Compound & Symmetry & Case & Method & Calculated band gap [eV] \\
\hline
Sn$_2$SSe & - & sheet, ε$_{biax}$ = +2.25% in plane & PBE0@PBE & 2.0 \\
rhombohedral Rh$_4$P$_4$Se$_3$S & R3, rhombohedral & - & HSEsol & 1.9 \\